Calculated properties

Ta-substituted rutile GeO$_2$ (P42/mnm) ([Ta] = 2.2×10²¹ cm⁻³, 6.25% of Ge sites), neutral dopants in a periodic supercell, undoped r2SCAN lattice parameters, without SOC by HSE06 on r2SCAN geometries (remark: not checked against measurements) -> computed band gap of the pristine host 3.719 eV
Zn-doped 4H-SiC (P6₃mc, 1.3×10²¹ cm⁻³, 2.78% of Si sites substituted), ordered neutral h-site dopants, 4 C neighbors, undoped-host lattice (r2SCAN), site sym. 3m, w/o SOC by TASK on r2SCAN geometries (remark: not checked against measurements) -> computed band gap of the pristine host 2.955 eV
Zn$_2$SnO$_4$ (P$_{4122}$) with 12.5% Ti substitution for Zn (3.1×10²¹ cm⁻³), dopants: neutral and periodic, site neighbors: 6 O, lattice: undoped r2SCAN, SOC: off by HSE06 on r2SCAN geometries (remark: not checked against measurements) -> computed band gap of the pristine host 3.228 eV
Mn-doped 4H-SiC (P6₃mc, 1.3×10²¹ cm⁻³, 2.78% of Si sites substituted), neutral impurity under periodic boundary conditions, cubic-like (k) site surrounded by 4 C, site-symmetry group 3m, cell held at the undoped r2SCAN lattice, without spin-orbit coupling by HSE06 on r2SCAN geometries (remark: not checked against measurements) -> computed band gap of the pristine host 3.137 eV
SiGe (F-43m) with V replacing 3.12% of the Si atoms (7.3×10²⁰ cm⁻³), atomically ordered alloy, neutral dopants on a regular lattice, r2SCAN cell of the dopant-free crystal, SOC off by DFT-r2SCAN (remark: not checked against measurements) -> computed band gap of the pristine host 0.774 eV
InP (F-43m) with Hf on 3.12% of the In sites (6.1×10²⁰ cm⁻³), periodic array of neutral dopants, at the undoped r2SCAN+rVV10 lattice, no spin-orbit coupling by LAK on r2SCAN geometries (remark: not checked against measurements) -> computed band gap of the pristine host 1.599 eV
Sb-substituted R3m InGaZnO$_4$ (Ga-site fraction 6.25%, dopant density 7.7×10²⁰ cm⁻³), separate Ga and Zn layers, neutral dopants (periodic supercell), pristine r2SCAN lattice, site symmetry 3m, spin-orbit coupling excluded by LAK on r2SCAN geometries (remark: not checked against measurements) -> computed band gap of the pristine host 1.978 eV
diamond (Fd-3m) with 1.56% of the C atoms replaced by Al (2.8×10²¹ cm⁻³), neutral dopants in a periodic supercell, undoped r2SCAN lattice parameters, without SOC by HSE06 on r2SCAN geometries (remark: not checked against measurements) -> computed band gap of the pristine host 5.295 eV